DFT results

Q: What does r²SCAN give for Ag3BiSe4 (P-43m)?
A: The wavenumber of the lowest-lying optical phonon at the Brillouin zone centre (negative if imaginary) is 25.52 1/cm.

Q: What does GGA-PBEsol give for SnSi5 (P2/m)?
A: The Debye temperature ΘD from the average sound velocity is 451.3 K.

Task: estimate the r²SCAN result for Ag5Li (Pmmm) (remark: without LO-TO splitting).
Answer: highest Γ-point phonon frequency 303 1/cm

Q: What does rMS-RPBEl give for Sc3AlN4 (Pm-3m)?
A: The cell volume per atom is 11.0 Å3/atom.

Q: What does PBEsol+U give for HfZrN2O (I4mm)?
A: The cell volume per atom is 17.3 Å3/atom.

Task: estimate the GGA-PBEsol result for La2SbO2 (I4/mmm).
Answer: density of states within about 0.4 eV of the Fermi energy 0.184 states/eV per atom and highest Gamma-point phonon wavenumber of the calculated cell 528.1 1/cm

Task: estimate the GGA-PBEsol result for AgNb3O8 (C2/c).
Answer: directionally averaged hole effective mass (harmonic mean) 2.148 m_e, Hill shear modulus 43.00 GPa, Hill-averaged Young's modulus 116.0 GPa, VRH Poisson's ratio 0.349 and aggregate compressional wave velocity VP 5.665 km s⁻¹

Q: What does HSE give for BeZn3O4 (I-42m)?
A: The length of lattice vector a is 4.386 Å, the cell parameter along the c axis is 8.636 Å, the crystal density is 5.381 g/cm³, the average nearest-neighbour interatomic distance is 1.783 Å, the shortest center-to-vertex distance in the Be coordination polyhedron is 1.668 Å and the maximum distance from Be to its first-shell neighbors is 1.668 Å.

Task: estimate the PBEsol+DMFT result for MnSe (Cmc21).
Answer: largest paramagnetic-state d-shell local moment at long times 4.776 μB and highest instantaneous on-site magnetic moment of the d electrons 4.799 μB

Task: estimate the r2SCAN+SOC result for Ti3V3Al2C4 (P-3m1).
Answer: cell volume per atom 11.8 Å3/atom

Q: What does r²SCAN give for MgCdTe2 (R3m) (remark: without LO-TO splitting)?
A: The highest Γ-point phonon frequency is 251 1/cm.

Task: estimate the LDA result for Ag5Mg (R32).
Answer: formation energy -0.12 eV/atom

Task: estimate the GGA-PBEsol result for La2Co3Ni (R-3m).
Answer: magnetic moment 0.25 μB per atom

Q: What does HSE06+D3(BJ) give for NbTe2Br2 (P-1) (+4.5% biaxial strain in the (001) plane, other dimensions held)?
A: The calculated VBM–CBM gap is 1.20 eV.

Task: estimate the MEAM (force field) result for Co5Ni (P4/mmm).
Answer: cell volume per atom 11.0 Å3/atom

Q: What does HSE give for LiSrAs (P63/mmc)?
A: The calculated VBM–CBM gap is 1.92 eV.